* Ti2CoSi2 (space group P4/mbm): HSE06 lowest optical phonon at the zone centre (negative if imaginary) 159.3 cm⁻¹
* MnFeCo<sub>2</sub>Pt<sub>4</sub> (space group Pmm2): SevenNet-0 (machine-learned potential) lowest optical phonon at the zone centre (negative if imaginary) 49.58 cm⁻¹
* La<sub>3</sub>CuPbSe<sub>7</sub> (space group P6<sub>3</sub>): PET-OMat-S (machine-learned potential) lowest optical phonon at the zone centre (negative if imaginary) 34.25 cm⁻¹
* Cd<sub>3</sub>Zn<sub>3</sub>S<sub>2</sub>Te<sub>4</sub> (space group P3m1): PBEsol lowest optical phonon at the zone centre (negative if imaginary) 19.57 cm⁻¹
* Fe<sub>3</sub>Pt<sub>2</sub>Pd<sub>3</sub> (space group P-4m2): SevenNet-l3i5 (machine-learned potential) lowest optical phonon at the zone centre (negative if imaginary) 62.13 cm⁻¹
* GaAl<sub>2</sub>P<sub>3</sub> (space group P3m1), -1.6% uniaxial strain along [0001]: MACE-MPA-0 (machine-learned potential) lowest optical phonon at the zone centre (negative if imaginary) 80.80 cm⁻¹
* Zn<sub>3</sub>InAlTe<sub>6</sub> (space group R3): PET-OMat-S (machine-learned potential) lowest optical phonon at the zone centre (negative if imaginary) 37.69 cm⁻¹
* Cd<sub>2</sub>AlNS<sub>2</sub> (space group Cmc2<sub>1</sub>): PET-MAD-S 1.6 (machine-learned potential) lowest optical phonon at the zone centre (negative if imaginary) 53.92 cm⁻¹